SbNiO₃ (Pnma, no. 62) by r²SCAN (remark: not the ground state; doubtful: the cells may be in different spin or electronic states, so their differences needn't come from the stated change) -> mass density 6.906 g/cm^3, nearest-neighbor distance averaged over all atoms 2.022 Å, cell length a 5.570 Å, cell length b 7.578 Å, unit-cell edge length c 5.206 Å, mean distance between the antimony site and the 8 closest atoms 2.378 Å
Fe4Co3PdB4 (Amm2) by r²SCAN -> mass density 8.115 g/cm^3, nearest-neighbor distance averaged over all atoms 2.081 Å, cell length a 7.177 Å, cell length b 4.277 Å, unit-cell edge length c 7.332 Å, mean distance between the palladium site and the 15 closest atoms 2.556 Å
InGaAlTe₄ (P4̄2₁m, no. 113), P-4 order with 33% unlike pairs by PBEsol -> mass density 5.272 g/cm^3, nearest-neighbor distance averaged over all atoms 2.676 Å, cell length a 6.642 Å, unit-cell edge length c 10.31 Å
BaCrV2O8 (P-3m1) by r²SCAN -> mass density 3.829 g/cm^3, nearest-neighbor distance averaged over all atoms 1.808 Å, cell length a 5.454 Å, unit-cell edge length c 7.057 Å, mean distance between the chromium site and the 6 closest atoms 1.886 Å
Ta₃MnIr₄ (Cmmm, no. 65) by r²SCAN -> mass density 18.40 g/cm^3, nearest-neighbor distance averaged over all atoms 2.691 Å, cell length a 7.496 Å, cell length b 8.056 Å, unit-cell edge length c 4.084 Å, mean distance between the tantalum site and the 12 closest atoms 2.816 Å
ScBiO₃ (Pm3̄m, no. 221) by r²SCAN -> mass density 7.616 g/cm^3, nearest-neighbor distance averaged over all atoms 2.186 Å, cell length a 4.038 Å, mean distance between the scandium site and the 6 closest atoms 2.019 Å
Mg3Gd2Co2 (C2/m) by PBEsol -> mass density 5.914 g/cm^3, nearest-neighbor distance averaged over all atoms 2.617 Å, cell length a 9.969 Å, cell length b 4.140 Å, unit-cell edge length c 6.952 Å, cell angle beta (conventional cell) 98.58 °
CuPO₃ (P4₂/mnm, no. 136) by PBEsol (remark: doubtful) -> mass density 3.528 g/cm^3, cell length a 4.601 Å, unit-cell edge length c 12.68 Å, mean first-shell distance ⟨R⟩ for the O site 1.816 Å
Na2SiS3 (C2/m) by HSE06 -> mass density 2.064 g/cm^3, nearest-neighbor distance averaged over all atoms 2.355 Å, cell length a 12.34 Å, cell length b 6.405 Å, unit-cell edge length c 8.549 Å, cell angle beta (conventional cell) 125.8 °
Hf₈Co₃Cu (C222, no. 21) by r²SCAN -> mass density 12.93 g/cm^3, nearest-neighbor distance averaged over all atoms 2.664 Å, cell length a 5.444 Å, cell length b 8.909 Å, unit-cell edge length c 8.837 Å, mean distance between the hafnium site and the 15 closest atoms 3.132 Å
SrMgSn₂O₆ (R3, no. 146) by HSE06 -> mass density 5.816 g/cm^3, nearest-neighbor distance averaged over all atoms 2.092 Å, cell length a 5.471 Å, unit-cell edge length c 14.72 Å, mean distance between the strontium site and the 6 closest atoms 2.519 Å
W₂Co₃PtNi₂ (Pmm2, no. 25) by r²SCAN -> mass density 14.68 g/cm^3, nearest-neighbor distance averaged over all atoms 2.504 Å, cell length a 3.503 Å, cell length b 5.271 Å, unit-cell edge length c 5.251 Å, mean distance between the tungsten site and the 12 closest atoms 2.582 Å
Cr₂CoGe (P4/mmm, no. 123) by PBEsol -> mass density 8.594 g/cm^3, nearest-neighbor distance averaged over all atoms 2.390 Å, cell length a 3.380 Å, unit-cell edge length c 3.985 Å, mean distance between the chromium site and the 12 closest atoms 2.538 Å
Y₂CoPt₃Si₄ (P4̄m2, no. 115) by r²SCAN -> mass density 9.331 g/cm^3, nearest-neighbor distance averaged over all atoms 2.553 Å, cell length a 4.101 Å, unit-cell edge length c 9.887 Å, mean distance between the cobalt site and the 4 closest atoms 2.403 Å
AuS₂Cl (C222₁, no. 20) by HSE06+D3 -> mass density 4.877 g/cm^3, nearest-neighbor distance averaged over all atoms 2.156 Å, cell length a 8.215 Å, cell length b 10.95 Å, unit-cell edge length c 4.489 Å, mean distance between the chlorine site and the 2 closest atoms 2.467 Å
Y₂MoCo₂ (Immm, no. 71) by r²SCAN -> mass density 6.995 g/cm^3, nearest-neighbor distance averaged over all atoms 2.607 Å, cell length a 3.883 Å, cell length b 5.374 Å, unit-cell edge length c 8.911 Å, mean distance between the molybdenum site and the 4 closest atoms 2.384 Å
WCo₂Cu (I4/mmm, no. 139) by PBEsol -> mass density 13.12 g/cm^3, nearest-neighbor distance averaged over all atoms 2.508 Å, cell length a 3.688 Å, unit-cell edge length c 6.796 Å, mean distance between the tungsten site and the 12 closest atoms 2.541 Å
VMoSi (Pnma, no. 62) by r²SCAN -> mass density 6.810 g/cm^3, nearest-neighbor distance averaged over all atoms 2.460 Å, cell length a 6.532 Å, cell length b 3.262 Å, unit-cell edge length c 8.010 Å, mean distance between the vanadium site and the 9 closest atoms 2.725 Å
Ta₃Cr₃Ge₂ (R32, no. 155) by r²SCAN -> mass density 12.13 g/cm^3, nearest-neighbor distance averaged over all atoms 2.498 Å, cell length a 6.879 Å, unit-cell edge length c 8.458 Å, mean distance between the tantalum site and the 14 closest atoms 2.834 Å
CaPd₅AlGa (Cmmm, no. 65) by r²SCAN -> mass density 8.770 g/cm^3, nearest-neighbor distance averaged over all atoms 2.649 Å, cell length a 5.853 Å, cell length b 14.79 Å, unit-cell edge length c 5.851 Å
Fe₃Ir₄Si (I4/mmm, no. 139) by PBEsol (remark: not the ground state) -> mass density 15.65 g/cm^3, nearest-neighbor distance averaged over all atoms 2.560 Å, cell length a 3.862 Å, unit-cell edge length c 13.72 Å, mean distance between the iridium site and the 14 closest atoms 2.746 Å
Ru6CoNi3 (P4mm) by PBEsol -> mass density 11.44 g/cm^3, nearest-neighbor distance averaged over all atoms 2.562 Å, cell length a 2.596 Å, unit-cell edge length c 18.12 Å, mean distance between the ruthenium site and the 12 closest atoms 2.593 Å
Ti2VAu (Ama2) by r²SCAN -> mass density 9.144 g/cm^3, nearest-neighbor distance averaged over all atoms 2.562 Å, cell length a 5.008 Å, cell length b 7.074 Å, unit-cell edge length c 7.046 Å, d_min(Au–any atom) 2.771 Å
Sr₂Mg₂ZnHg₃Si₄ (P1, no. 1) by PBEsol -> mass density 6.521 g/cm^3, nearest-neighbor distance averaged over all atoms 2.672 Å, cell length a 8.727 Å, cell length b 8.751 Å, unit-cell edge length c 8.811 Å